Calculated properties

free-standing Hf0.5Zr0.5O2 slab (parent phase: antipolar orthorhombic Pbca, orientation: (210), cation layers: 8), indexed on a 10.0 × 5.2 × 5.1 Å cell, Hf and Zr in alternate planes, with 3 H2O taken up on each face per 73 Å² cell by one-shot HSE06 on r2SCAN+rVV10 orbitals and geometries (remark: this method missed its lab check; sensitive to the arrangement of H; the k-mesh can miss a band edge) => ionization energy (IE) from the bulk VBM to the higher of the two faces' vacuum levels 7.46 eV, IP (bulk VBM, lower-vacuum-level side) 7.39 eV
a free-standing (-111) film of 6 cation layers cut from monoclinic (P21/c) Hf0.5Zr0.5O2, Hf and Zr in alternate planes, bare, doped with 1 Y for Hf and 1 interstitial H per 44 Å² cell, dopants in the middle layers by r2SCAN+rVV10 (remark: not checked against measurements; the k-mesh can miss a band edge) => ionisation energy on the higher-vacuum-level side 6.87 eV, surface ionization potential on the side where the vacuum level lies lower 6.71 eV, χ (face with higher E_vac) 2.90 eV, electron affinity (EA) on the lower-vacuum-level side 2.74 eV, computed band gap Eg (counting any surface states) 3.97 eV
unsupported (001) nanosheet comprising 6 cationic layers of t-HfO2 (P42/nmc), indexed on a 3.6 × 3.6 × 5.2 Å cell, with 2 H2O taken up on each face per 25 Å² cell by r2SCAN+rVV10 (remark: not checked against measurements; the film left that phase as it relaxed, and what it became depends on the search; sensitive to the arrangement of H; the k-mesh can miss a band edge) => energy from the valence band maximum to the vacuum level (average of both surfaces) 6.53 eV, χ (mean of both faces) 1.75 eV
unsupported (101) nanosheet comprising 6 cationic layers of t-Hf0.5Zr0.5O2 (P42/nmc), indexed on a 3.6 × 3.6 × 5.2 Å cell, Hf and Zr in alternate planes, with 2 H2O taken up on each face, doped with 2 La for Hf and 1 O vacancy per 45 Å² cell, dopants in the second cation layer at the face with the higher vacuum level before doping by r2SCAN+rVV10 (remark: not checked against measurements; sensitive to the arrangement of H; the k-mesh can miss a band edge) => IE at the face with the higher vacuum level in the undoped film 6.84 eV, ionisation energy at the face with the lower vacuum level before doping 5.94 eV, EA of the face with the higher vacuum level before doping 3.23 eV, EA, face with the lower undoped vacuum level 2.32 eV, computed band gap Eg (counting any surface states) 3.62 eV